Calculated properties

## BaYAgSe2S in Cmcm
r2SCAN+rVV10 results
B/G: 1.72
longitudinal speed of sound: 4.14 km/s
transverse sound velocity: 2.37 km/s
average speed of sound: 2.63 km/s
characteristic Debye temperature Θ: 266 K
minimal lattice thermal conductivity (k_min): 0.57 W/(m·K)

## CaMo2O7 in P2_1
r2SCAN meta-GGA results
B/G: 1.76
longitudinal speed of sound: 3.61 km/s
transverse sound velocity: 2.06 km/s
average speed of sound: 2.29 km/s
characteristic Debye temperature Θ: 257 K
minimal lattice thermal conductivity (k_min): 0.61 W/(m·K)

## CaPtGe in Pnma
r2SCAN meta-GGA results
remark: metallic, and in good metals electrons carry most of the heat
B/G: 2.53
longitudinal speed of sound: 4.19 km/s
transverse sound velocity: 2.13 km/s
average speed of sound: 2.39 km/s
characteristic Debye temperature Θ: 264 K
minimal lattice thermal conductivity (k_min): 0.65 W/(m·K)

## Pd3Cu4Ag in I4/mmm
r2SCAN meta-GGA results
remark: metallic, and in good metals electrons carry most of the heat
B/G: 3.24
longitudinal speed of sound: 4.65 km/s
transverse sound velocity: 2.18 km/s
average speed of sound: 2.45 km/s
characteristic Debye temperature Θ: 307 K
minimal lattice thermal conductivity (k_min): 0.89 W/(m·K)